Computed values

amorphous SiO2, reaction Si-O + H2 → Si-H + H-O of one molecule with one Si-O bond, at one 1.63 Å bond picked as typical, with the attacked Si bonded to 4 O, and the leaving O to 2 Si at an angle of 128° to the bond / rev-vdW-DF2 on r2SCAN+rVV10 geometries (remark: barely checked against measurements; a learned potential made the glass; probably about 0.2 eV too low, to judge by coupled cluster on molecules) / transition-state energy (relative to the free gas and the empty glass): 2.46 eV / activation barrier (from the molecule's lowest state beside the bond): 2.60 eV